Simulation summary

HSE06 on r2SCAN geometries predicts that a Zn atom (bonded to 4 O; 3.49 Å from the defect) at an O vacancy holding one H (charge +1; as H on metal; the missing O was bonded to 2 Ga and 1 Zn; nearest metals Ga at 1.7 Å, Zn at 1.8 Å, Ga at 2.1 Å, Zn at 3.6 Å and In at 3.6 Å) in amorphous InGaZnO4 (cooled at 3 K/ps) (remark: such values missed their lab check; a learned potential made the glass; includes a lasting rearrangement of the glass) has a ⁶⁷Zn quadrupolar coupling constant C_Q of 27.4 MHz.